## intermetallic La2PtCuZn4 (Amm2)
r²SCAN results
reflectance trough wavelength: 740 nm
reflectance at the local minimum of the reflection spectrum: 54 %

## Ti6Ga2C (titanium gallium carbide) (Fm-3m)
r²SCAN results
cell volume per atom: 15.2 Å^3/atom